DFT results

Calculations on the N dopant at the O site of amorphous In-Zn-O with cation ratio In:Zn = 5:1 (at an O site with original In–O bond lengths of 2.05, 2.09 and 2.09 Å, E_F at the CBM, referenced to ½N2 and ½O2) with HISS (remark: a learned potential made the glass; not checked against measurements, and a related check on crystals missed; a single hole may be bound too weakly; one site in one model; may include the glass's own relaxation) yield a formation energy (charge 0) of 4.66 eV.

With HISS, we obtain for a C vacancy near the interface of SiO2 on the polar faces of 4H-SiC (model 3) (3.2 Å into the 4H-SiC from interface 2, the C face, (000-1), of 4H-SiC against SiO2, at a site bonded to 4 Si, Fermi level at the VBM of 4H-SiC, against graphite) (remark: one site in one model; a nearby site is lower; a lower state of another sort isn't counted; not checked against measurements) a formation energy (charge +1) of 3.30 eV.

With RPBE//rev-vdW-DF2, we obtain for atomic H adsorbed on Ru/Si-terminated CsCl-type RuSi(110) precovered with 6.2 CO per nm² (surface cell area 0.97 nm²) (remark: the same calculation in rev-vdW-DF2 missed its lab check on clean surfaces) a formation energy (against H2(g)) of -0.01 eV and a change in adsorption energy from the clean surface (positive if weaker) of 0.09 eV.

Calculations on CH2CH2OH* on CO-precovered Ru(0001), 9.8 CO nm⁻² (surface cell area 1.02 nm²) with r2SCAN+rVV10//rev-vdW-DF2 (remark: the same calculation in rev-vdW-DF2 missed its lab check on clean surfaces) yield a formation energy (against CH4(g), H2O(g) and H2(g)) of 1.08 eV and a change in adsorption energy from the clean surface (positive if weaker) of -0.09 eV.

Calculations on Ta(CH3)(NH) adsorbed on the N-terminated (10-11) surface of ε-TaN with r2SCAN+rVV10//rev-vdW-DF2 (remark: the same calculation in rev-vdW-DF2 missed its lab check) yield a formation energy (against Ta(s), CH4(g), NH3(g) and H2(g)) of -1.21 eV.

Calculations on interstitial H near the interface of HfO2 on GaN(0001) (1.1 Å into the amorphous HfO2 from interface 1, the Ga face, (0001), of GaN against HfO2, bonded to 1 O at charge +1, bonded to 1 Ga + 1 Hf at charge -1, Fermi level at the VBM of GaN, against H2 molecules) with HSE06 hybrid DFT (remark: one site in one model; not checked against measurements) yield a formation energy (charge +1) of -3.05 eV.

With HISS, we obtain for interstitial O near the Al2O3/As-terminated In0.5Ga0.5As(001) interface (0.2 Å into the In0.5Ga0.5As from interface 1, the upper As-terminated (001) face of In0.5Ga0.5As against Al2O3, bonded to 1 Al + 1 As at charge +2, bonded to 1 Al + 1 As at charge 0, Fermi level at the VBM of In0.5Ga0.5As, against O2 molecules) (remark: one site in one model; not checked against measurements) a formation energy (charge +2) of -2.69 eV.

With RPBE//rev-vdW-DF2, we obtain for Ni(Me-amd) adsorbed on Al-terminated NiAl(100) (Me-amd: N,N'-dimethylacetamidinate) (remark: the same calculation in rev-vdW-DF2 missed its lab check) a formation energy (against Ni(s), CH4(g), NH3(g) and H2(g)) of 3.74 eV.

With HSE06 (relaxed in HSE06), we obtain for interstitial N2 in a-InGaZnO4 (cooling rate 270 K/ps) (located by a void, where at net charge 0 it sits as N2 in molecular form, one N free of metal bonds and the other forming a 2.52 Å In–N bond, electron chemical potential at the CBM, referred to gaseous N2) (remark: a learned potential made the glass; not checked against measurements; without dispersion; one site in one model) a formation energy (charge 0) of 1.12 eV.

Calculations on vacant O site near the boundary between non-crystalline HfO2 and non-crystalline Al2O3 (at a depth of 4.1 Å in amorphous Al2O3 from interface 1, 3-fold coordinated by Al, E_F = E_VBM of a-HfO2, relative to molecular O2) with r2SCAN meta-GGA (remark: one site in one model; not converged with the cell's size; not checked against measurements) yield a formation energy (charge +1) of 3.98 eV.

With optB88-vdW//rev-vdW-DF2, we obtain for atomic Ir adsorbed on Ir(211) precovered with 3.7 O per nm² (1.09 nm² cell) (remark: the same calculation in rev-vdW-DF2 missed its lab check on clean surfaces) a formation energy (against Ir(s)) of 0.72 eV and a change in adsorption energy from the clean surface (positive if weaker) of 0.23 eV.

Calculations on an N vacancy near the interface of Al2O3 on Al0.25Ga0.75N(0001) (3.5 Å into the Al0.25Ga0.75N from interface 2, the N face, (000-1), of Al0.25Ga0.75N against Al2O3, at a site bonded to 4 Ga, Fermi level at the VBM of Al0.25Ga0.75N, against N2 molecules) with HISS (remark: one site in one model; not converged with the cell's size; not checked against measurements) yield a formation energy (charge +3) of -2.50 eV.

With RPBE//rev-vdW-DF2, we obtain for SiH3SiHSiH3 adsorbed on Si-terminated C54-TiSi2(111) precovered with 3.7 N(CH3)2 per nm² (1.36 nm² cell) (remark: the same calculation in rev-vdW-DF2 missed its lab check on clean surfaces; the surface itself rearranges; the layer rearranges into a higher form than its reference, and a lower one may exist) a formation energy (against SiH4(g) and H2(g)) of 1.84 eV and a change in adsorption energy from the clean surface (positive if weaker) of 1.58 eV.

With r2SCAN meta-GGA, we obtain for interstitial C near the interface of Al2O3 on 4H-SiC(0001) (3.1 Å into the amorphous Al2O3 from interface 1, the Si face, (0001), of 4H-SiC against Al2O3, bonded to 1 Al + 2 O at charge +2, bonded to 4 Al at charge -4, Fermi level at the VBM of 4H-SiC, against graphite) (remark: one site in one model; includes a wider rearrangement of the stack; its depth differs with its charge; not checked against measurements) a formation energy (charge -2) of 7.04 eV.

With r2SCAN+rVV10//rev-vdW-DF2, we obtain for atomic H adsorbed on Co/Si-terminated CoSi(100) precovered with 1.3 iPr-amd per nm² (1.56 nm² cell, iPr-amd: N,N'-diisopropylacetamidinate) (remark: the same calculation in rev-vdW-DF2 missed its lab check on clean surfaces; the slab's lower magnetic state isn't used) a formation energy (against H2(g)) of -0.33 eV.

With r2SCAN+rVV10//rev-vdW-DF2, we obtain for Al(N(CH3)2)2 adsorbed on Al-terminated D023-ZrAl3(110) (remark: the same calculation in rev-vdW-DF2 missed its lab check) a formation energy (against Al(s), CH4(g), NH3(g) and H2(g)) of 1.50 eV.